Computed values

* diphosphorus pentaselenide (P<sub>2</sub>Se<sub>5</sub>) (space group Fdd2), +1.2% (100) biaxial strain: GGA-PBEsol hole conductivity effective mass (directional harmonic mean) 0.819 m_0, energy difference ΔE with respect to the unstrained lattice 0.044 meV/atom, avg. in-plane stress (+ = tension) 0.212 GPa
* PHF<sub>2</sub> (space group P2<sub>1</sub>2<sub>1</sub>2<sub>1</sub>), +2% biaxial strain parallel to (001), zero out-of-plane strain: rev-vdW-DF2 (remark: doubtful) hole conductivity effective mass (directional harmonic mean) 1.779 m_0
* Zn2SSe (space group P3m1), -3.6% biaxial strain in the (0001) plane: GGA-PBEsol hole conductivity effective mass (directional harmonic mean) 0.309 m_0, energy difference ΔE with respect to the unstrained lattice 25.44 meV/atom, avg. in-plane stress (+ = tension) -5.671 GPa
* ZrSi<sub>2</sub>O<sub>6</sub> (space group C2), -2% [100] uniaxial strain: RPBE hole conductivity effective mass (directional harmonic mean) 3.972 m_0, energy difference ΔE with respect to the unstrained lattice 1.224 meV/atom, axial stress under uniaxial loading (tensile positive) -1.176 GPa